{"compound": "Ni3Co3FeMn", "space_group": "No. 115", "method": "SevenNet-0 (machine-learned potential)", "C44 [GPa]": 69.58, "Poisson's ratio (Hill)": 0.331, "vL (polycrystal) [km s⁻¹]": 4.645, "polycrystalline shear wave velocity [km s⁻¹]": 2.334, "elastic-constant Debye temperature TD [K]": 350.9}
{"compound": "PbZnS2", "space_group": "No. 123", "method": "PET-OMat-S (machine-learned potential)", "C44 [GPa]": 21.31, "Poisson's ratio (Hill)": 0.271, "vL (polycrystal) [km s⁻¹]": 3.835, "polycrystalline shear wave velocity [km s⁻¹]": 2.150, "elastic-constant Debye temperature TD [K]": 252.5}